First-principles data

BaSrS2 (space group R-3m) by r2SCAN+rVV10 => G 30 GPa, Young's modulus of elasticity 76 GPa
orthorhombic HfMoO₅ (space group No. 62) by r²SCAN => G 28 GPa, Young's modulus of elasticity 66 GPa
Ra2Ba2O(O2)3 (space group Pmma) by r2SCAN+rVV10 => G 37 GPa, Young's modulus of elasticity 94 GPa
triclinic Ca₇Mn₈Si₁₇O₄₈ (space group No. 1) by r2SCAN+U => G 51 GPa, Young's modulus of elasticity 129 GPa